Simulation summary

According to transition-state theory on HSE06-D3(BJ)//r²SCAN+rVV10, the reaction O-[C3H9Si]* + Ru(acac)3 → O-Ru(acac)2* + [C3H9Si]acac (Ru(acac)3 = tris(acetylacetonato)ruthenium) at a full inhibitor layer of (dimethylamino)trimethylsilane (bound by SiMe3(NMe2) + H* → SiC3H9* + C2H7N; 2.8 per nm²), less one molecule per cell, on amorphous SiO2 with 4.1 OH per nm² (1.45 nm² cell, gas at 10 Pa) (remark: not checked against measurements; a higher saddle may lie on the way; crowded by its periodic images; one patch of a glass that a learned potential made; the slab has a lower form; with estimated vibrations) has a log10 of the rate constant from the adsorbed state in s⁻¹ at 250 °C of -24.2.

At the transition-state theory on r²SCAN+rVV10 level, the reaction C4H11O3Si* + H* → Si(nBu)(OH)3 at a full inhibitor layer of butyltrihydroxysilane (bound by Si(nBu)(OH)3 + OH* → SiC4H11O3* + H2O; 4.2 per nm²) on amorphous HfO2 with 6.7 OH per nm² (1.19 nm² cell) (remark: this method missed its lab check on layers' densities and losses; one patch of a glass that a learned potential made; the reference surface relaxed to a lower form) shows a k<sub>B</sub> T² d ln k<sub>fwd</sub>/dT at 250 °C of 0.72 eV, a log10 of the forward pre-exponential factor (in s⁻¹) at 250 °C of 13.2, a log10(k<sub>f</sub>/s⁻¹) at 250 °C of 6.3, a common logarithm of the rate coefficient for the reverse process (per second) at 250 °C of 8.7, an E<sub>a</sub>,des of the gaseous product at 250 °C (Arrhenius) of 2.18 eV and a log10(ν<sub>des</sub> / s⁻¹) of the gaseous product at 250 °C of 21.4.

According to optB88-vdW//r²SCAN+rVV10, dicobalt hexacarbonyl tert-butylacetylene adsorbed on a full inhibitor layer of butanethiol (bound by BuSH → C4H9S* + ½ H2; 5.6 per nm²), less one molecule per cell, on clean (100) surface of TiN (A = 1.78 nm² per cell) (remark: not checked against measurements; its electronic state is in doubt; the reference layer relaxed to a lower form) has an adsorption energy of the intact molecule, negative when bound of -0.80 eV.

At the RPBE//r²SCAN+rVV10 level, MoCl5 adsorbed on W(110), with half a layer of O in threefold hollows (2×1) (1.13 nm² cell) (remark: not checked against measurements) shows an adsorption energy of the intact molecule, negative when bound of -0.65 eV.

At the transition-state theory on rev-vdW-DF2//r²SCAN+rVV10 level, the reaction HfCp2Me2 → Hf(C5H5)Me2* + C5H5* (HfCp2Me2 = bis(cyclopentadienyl)dimethylhafnium) at a full inhibitor layer of acetic acid (bound by AcOH → C2H3O2* + ½ H2; 7.6 per nm²), less one molecule per cell, on clean (0001) surface of ruthenium (1.57 nm² surface unit cell, gas-phase pressure of 10 Pa) (remark: not checked against measurements; a surface atom is drawn up, over an unknown barrier; from a constrained structure, not a true saddle; its electronic state is in doubt; with estimated vibrations) shows a log10 of the rate constant from the adsorbed state in s⁻¹ at 250 °C of -49.3.